DFT results

Ni5AuB4 (space group C2/m) | PBEsol | magnetic moment 0.00 μB/atom
tetragonal PZT 50/50 (Pb2ZrTiO6) (space group I4mm) | r2SCAN | magnetic moment 0.00 μB/atom
cubic ScCoRhIn (space group F-43m) | r2SCAN | magnetic moment 0.00 μB/atom
rhombohedral Mg3Mn3V4O16 (space group R32) | r2SCAN+U | magnetic moment 0.00 μB/atom